DFT results

We ran transition-state theory on r²SCAN+rVV10 on the reaction AlMe2(OiPr) → AlC4H10O* + CH3* (AlMe2(OiPr) = isopropoxodimethylaluminium) on amorphous SiO2 film surface with an areal OH density of 4.1/nm² (cell footprint 1.45 nm², gas pressure set to 10 Pa) (remark: this method missed its lab check on sticking probabilities; one patch of a glass that a learned potential made; the adsorbed and transition states count from slightly different forms of the surface; the slab has a lower form; with estimated vibrations) and found that its log10 of the net turnover frequency in s⁻¹ at 150 °C, neglecting competing reactions is -30.6, its log10 of the net turnover frequency in s⁻¹ at 250 °C, neglecting competing reactions is -22.4, its log10 of the net turnover frequency in s⁻¹ at 350 °C, neglecting competing reactions is -18.6 and its log10 of the net turnover frequency in s⁻¹ at 450 °C, neglecting competing reactions is -16.5.